DFT results

monoclinic bismuth chromite by r2SCAN+U → C11 253 GPa, C12 68.2 GPa, C13 113 GPa, C22 227 GPa, C23 80.7 GPa, C33 273 GPa
cubic In2Sc6ON in Fm-3m by r2SCAN → C11 208 GPa, C12 58.5 GPa, C44 83.8 GPa